Simulation summary

tetragonal Ba2TmCu3O6 in P4/mmm, no. 123 was studied in r2SCAN+U, where its maximum sphere-projected spin moment ms without 4f moments equals 0.59 Bohr magnetons.

Within r2SCAN meta-GGA, orthorhombic Tm6Co2Ga in Immm, no. 71 is found to have a maximum sphere-projected spin moment ms without 4f moments of 0.63 Bohr magnetons.

Within r2SCAN+rVV10, orthorhombic CsTmCoS3 in Cmcm, no. 63 is found to have a maximum sphere-projected spin moment ms without 4f moments of 2.24 Bohr magnetons.

Within r2SCAN meta-GGA, cubic Tb4FeGa6Ge6 in Im-3m, no. 229 is found to have a maximum sphere-projected spin moment ms without 4f moments of 2.37 Bohr magnetons.

orthorhombic ErFeB4 in Pbam, no. 55 was studied in r2SCAN meta-GGA, where its maximum sphere-projected spin moment ms without 4f moments equals 1.52 Bohr magnetons, its average spin splitting within 1 eV below the valence band maximum equals 0.041 eV, its average spin splitting within 1 eV above the conduction band minimum equals 0.037 eV and its energy of the most stable non-altermagnetic spin configuration with respect to the most stable altermagnetic one equals 2.4 meV per magnetic atom.

hexagonal TbCo3Ga2 in P6/mmm, no. 191 was studied in r2SCAN meta-GGA, where its maximum sphere-projected spin moment ms without 4f moments equals 1.85 Bohr magnetons.